DFT results

Formula  Symmetry  Theory  Remark  V/N [Å3/atom]
NbRh2Cu  P4/mmm  OFR2  -  13.9
Mo3NbN4  I4/mmm  r2SCAN  -  10.3
Ga4Al  C2/m  PBEsol  -  17.3
Sc2MnAuC  P4/mmm  HSE06  not the ground state  16.5